Simulation summary

Within HISS, H_i near the a-La2O3/a-SiO2 interface (inside the amorphous La2O3 film, 1.6 Å off interface 2, +1 state bonded to 1 lanthanum and 1 oxygen, -1 state bonded to 3 lanthanum) (remark: one site in one model; shallow levels aren't counted) is found to have a stable charge with the Fermi level at the VBM of amorphous La2O3 of 1 e and a stable charge with the Fermi level at the CBM of amorphous La2O3 of -1 e.